Calculations on a free-standing (111) film of 5 cation layers cut from cubic (Fm-3m) HfO2 (with 2 × (O replaced by NH) on each face per 44 Å² cell) with PBEsol on r2SCAN+rVV10 geometries (remark: not checked against measurements) yield a bulk energy of the parent phase with respect to monoclinic P21/c bulk of 203.4 meV per cation.

With r2SCAN+rVV10, we obtain for a free-standing (001) slab of polar orthorhombic (Pca21) ZrO2 with 3 cation layers (polar axis: c, adsorbates: none) (remark: not checked against measurements) a bulk energy of the parent phase with respect to monoclinic P21/c bulk of 34.8 meV per cation.